First-principles data

crystal & space group & method & theoretical energy band gap [eV] \\
\hline
La4BC5 & Cmmm & r2SCAN meta-GGA & 0.00 \\
tetragonal PdAg5CdIn & P4/mmm & r2SCAN meta-GGA & 0.00 \\
tetragonal SrHfN2 & P4/nmm & DD-r²SCANH with spin-orbit coupling & 2.97 \\
orthorhombic SrGeH & Cmcm & r2SCAN meta-GGA & 0.00 \\